First-principles data

crystal & case & method & remark & log10(s$_r$) at 300 °C, with s$_r$ the reactive sticking coefficient without blocking by the layer \\
\hline
reaction Ru(CH2CHCHCH2)(PhEt)* → Ru(CH2CHCHCH2)* + PhEt* on Ru(10-15) precovered with 5.9 CO per nm² & 1.69 nm² cell, PhEt: ethylbenzene & harmonic transition-state theory on optB88-vdW//rev-vdW-DF2 & the same calculation in rev-vdW-DF2 missed its lab check on clean surfaces' barriers; any barrier to entering the layer is left out; the saddle is mainly another motion than the bond's breaking; may be too fast, as any rise to the separated fragments isn't counted & 0.0 \\